DFT results

Formula, Space group, Case, Method, Remark, Result
Cu3La4S4O4, Fmm2, "La_i[0] center, 30-atom cell, from the pure elements", DFT-PBEsol, doubtful: it relaxed to a cell whose proportions differ from the given one's by over 8%, formation enthalpy -0.68 eV
OsSr2O6, P-3, "O_i[0] center, 27-atom cell, from the pure elements", WC, doubtful: it includes the strain energy of another functional's geometry, formation enthalpy 1.04 eV
PdCs2S2, Immm, "(010) surface, 7.4 Å film", PBEsol+DMFT, -, largest lasting magnetic moment of any d shell in the paramagnetic regime 0.000 Bohr magnetons; largest unscreened (instantaneous) d-shell local moment 0.786 Bohr magnetons
ZnCuAuHf, F-43m, -, DFT-PBEsol, -, frequency of the lowest Γ-point optical mode (negative values denote imaginary frequencies) 111.0 cm^-1
Hf4Se7Te, P3m1, "Cl_Se center (site 2 of 7), 14.3% Cl", r2SCAN+D3(BJ), -, average DOS within approximately ±0.4 eV of the Fermi level 0.260 states/eV per atom
Ni5Ir, Amm2, "(010) surface, 3.8 Å film", DFT-PBEsol, -, magnetic moment 0.67 μ_B/atom
Li2TiF6, P-31m, "neutral Li vacancy, 27-atom cell", TASK, -, theoretical widest gap in the density of states around E_F 5.679 eV; theoretical ε(lowest unoccupied) − ε(highest occupied) 0.000 eV
InCuSiO4, Imma, "Bi_Si center, 1 in 6", HSEsol, -, theoretical widest gap in the density of states around E_F 1.034 eV; theoretical ε(lowest unoccupied) − ε(highest occupied) 0.511 eV; net μ_spin per cell 1 Bohr magnetons; largest local spin magnetic moment μ_spin 0.417 Bohr magnetons
CuYBC, P4/nmm, -, DFT-r2SCAN, -, atomic volume 12.6 Å3/atom
In2NP, P3m1, -, DFT-r2SCAN, -, a 3.851 Å; length of lattice vector c 19.00 Å
BiGaNi2Hf2, I-42d, "(010) surface, 8.5 Å film", DFT-r2SCAN, -, average nearest-neighbor distance 2.491 Å; distance between the top and bottom atomic planes of the slab 7.156 Å; separation of the closest pair of atoms 2.450 Å
ordered ReO3-type ZrFeF6, -, "Va_Fe[0] center, 32-atom cell", r2SCAN-L, -, average DOS within approximately ±0.4 eV of the Fermi level 0.293 states/eV per atom; electron spin polarization in an energy window around E_F -100 %; net μ_spin per cell 14 Bohr magnetons; largest local spin magnetic moment μ_spin 4.055 Bohr magnetons
CuFrCl3, C2/c, -, r2SCAN+rVV10, -, largest local spin magnetic moment μ_spin 0.582 Bohr magnetons
Ga2InB2P5, R3m, "(11-20) surface, 7.3 Å film", DFT (LDA), -, theoretical band-gap energy 0.70 eV
ThCs2I6, Fm-3m, -, MVS, doubtful, directionally averaged hole effective mass (harmonic mean) 1.182 m₀
Ti2RuCoSi2, Pmn21, "(100) surface, 3.8 Å film", DFT-PBEsol, -, surface energy 2.49 J m⁻²
In3Au4Sb, I4/mmm, -, DFT-r2SCAN, -, a 5.679 Å; length of lattice vector c 11.38 Å
Cu4Sr2GeAs3, P-4m2, "Ge_As[0] center (5-fold site), 30-atom cell", DFT-PBEsol, -, average DOS within approximately ±0.4 eV of the Fermi level 0.320 states/eV per atom
L12 FePd3, Pm-3m, "W substituting for Fe, 1 in 8", r2SCAN+rVV10, -, average DOS within approximately ±0.4 eV of the Fermi level 0.710 states/eV per atom; electron spin polarization in an energy window around E_F -42.40 %; net μ_spin per cell 32.2 Bohr magnetons; largest local spin magnetic moment μ_spin 3.660 Bohr magnetons
AlTl2NaF6, Fm-3m, "Hg_Tl center, 1 in 8", DD-RSH-CAM, doubtful, theoretical widest gap in the density of states around E_F 3.438 eV
VCsSe3, C2221, "(110) surface, 19.4 Å film", DFT-HSE06, -, WF 4.02 eV
MgYSc4, P4/mmm, "(101) surface, 9.6 Å film", DFT-PBEsol, -, surface energy 1.23 J m⁻²
beta-silver cadmium iodide, I-42m, "(101) surface, 11.3 Å film", DFT-HSE06, -, IP 6.78 eV
Al2GaRu3, Cmmm, "(010) surface, 12.6 Å film", HSE03, -, average DOS within approximately ±0.2 eV of the Fermi level 0.717 states/eV per atom
SnSi15, P3m1, "Va_Si[0] center (site 2 of 15), 64-atom cell", DFT-HSE06, -, average DOS within approximately ±0.4 eV of the Fermi level 0.068 states/eV per atom
Rh3Mg2Si, Cmmm, "Si_Mg[0] center (next to 2 Mg, 8 Rh and 4 Si), 36-atom cell, from the pure elements", DFT-PBEsol, -, formation enthalpy -1.14 eV
Zn3Ba4Ge, Pmm2, "Va_Zn[0] center (site 1 of 3), 32-atom cell", DFT-r2SCAN, -, mean outward displacement of first-shell atoms from the defect site 0.177 Å; maximum change in position of a host atom 0.270 Å
AuGa3Y4, Cm, -, DFT-PBEsol, -, ΔH_f -0.72 eV atom⁻¹
Ru2SrBaO6, I-42m, "Nb_Ru center, 1 in 6", MACE-MPA-0 (machine-learned potential), -, substitution energy E_sub -6.29 eV
In2FeY6, P-62m, "Ga_In center, 1 in 6", r2SCAN+rVV10, -, average DOS within approximately ±0.4 eV of the Fermi level 0.809 states/eV per atom; electron spin polarization in an energy window around E_F 26.45 %; net μ_spin per cell 3.87 Bohr magnetons; largest local spin magnetic moment μ_spin 2.653 Bohr magnetons
W2TiMoTe8, Pmm2, "neutral Te interstitial, 24-atom cell, from the pure elements", rVV10, doubtful: a reported test of magnetic order or of stability may not show what is said of it, formation enthalpy 2.56 eV
RbMnCl3, P4/mbm, -, BLYP, not the ground state, conduction-band effective mass 1.61 m₀